According to HSE06, TlAg$_{3}$Ga$_{20}$S$_{32}$ (space group C2) (no spin) has a ρ of 3.82 g/cm3.
According to r²SCAN+rVV10, Na$_{2}$CdSnS$_{4}$ (space group I-4) has a ρ of 3.25 g/cm3, a formation energy with respect to competing phases of 49 meV per atom and a crystal binding energy relative to isolated atoms of 3.36 eV/atom.
According to r²SCAN+rVV10, VAs (space group P6$_{3}$/mmc) has a ρ of 6.47 g/cm3, a crystal binding energy relative to isolated atoms of 4.67 eV/atom and an electronic DOS g(E$_{F}$) of 0.31 per eV per atom. In the lab, VAs (Pnma) shows a density of 6.28 g/cm³.
At the r2SCAN level, Ba2In (space group Pnma) shows a ρ of 4.83 g/cm3, a formation energy with respect to competing phases of 10 meV per atom, a crystal binding energy relative to isolated atoms of 2.59 eV/atom and an electronic DOS g(E$_{F}$) of 1.27 per eV per atom.
At the r2SCAN level, Zr$_{3}$Mn$_{4}$Si$_{4}$ (space group Immm) shows a ρ of 5.87 g/cm3, a formation energy with respect to competing phases of 33 meV per atom, a crystal binding energy relative to isolated atoms of 5.09 eV/atom and an electronic DOS g(E$_{F}$) of 0.40 per eV per atom.
At the r2SCAN level, CaNiGe$_{3}$ (space group I4mm) shows a ρ of 5.83 g/cm3, a formation energy with respect to competing phases of 15 meV per atom, a crystal binding energy relative to isolated atoms of 4.12 eV/atom and an electronic DOS g(E$_{F}$) of 0.31 per eV per atom.
At the r2SCAN level, SrBi$_{2}$Te$_{4}$ (space group R-3m) shows a ρ of 6.52 g/cm3, a formation energy with respect to competing phases of 38 meV per atom and a crystal binding energy relative to isolated atoms of 2.94 eV/atom.
At the r2SCAN level, Zr$_{4}$Os$_{7}$Ge$_{6}$ (space group Im-3m) shows a ρ of 13.00 g/cm3, a formation energy with respect to competing phases of -16 meV per atom, a crystal binding energy relative to isolated atoms of 6.54 eV/atom and an electronic DOS g(E$_{F}$) of 0.05 per eV per atom.
According to r²SCAN+rVV10, Sc3Ge (space group P42/n) has a ρ of 3.96 g/cm3, a formation energy with respect to competing phases of 43 meV per atom, a crystal binding energy relative to isolated atoms of 4.76 eV/atom and an electronic DOS g(E$_{F}$) of 0.92 per eV per atom.
According to r2SCAN, Cu2InBS4 (space group I-4) has a ρ of 4.53 g/cm3, a formation energy with respect to competing phases of 27 meV per atom and a crystal binding energy relative to isolated atoms of 4.04 eV/atom.
According to r2SCAN, TiSnS$_{2}$ (space group R-3m) has a ρ of 4.51 g/cm3, a formation energy with respect to competing phases of 35 meV per atom, a crystal binding energy relative to isolated atoms of 4.58 eV/atom and an electronic DOS g(E$_{F}$) of 0.57 per eV per atom.
According to r2SCAN, Rh$_{6}$Al$_{19}$ (space group C2/m) has a ρ of 4.79 g/cm3, a formation energy with respect to competing phases of 16 meV per atom, a crystal binding energy relative to isolated atoms of 4.69 eV/atom and an electronic DOS g(E$_{F}$) of 0.21 per eV per atom.